Simulation summary

Mo2W3S7Se3 in Cm, #8, N substitutional on S (NS) (site 5 of 7), 1/14 substitution by optB88-vdW => calculated largest E_g near the Fermi energy 0.615 eV, calculated highest occupied to lowest unoccupied eigenvalue gap 0.000 eV
Sr3GeO5 in P-43m, #215, neutral Sr vacancy (VSr), 36-atom supercell by r2SCAN+D3(BJ)-ATM => calculated largest E_g near the Fermi energy 2.610 eV, calculated highest occupied to lowest unoccupied eigenvalue gap 0.265 eV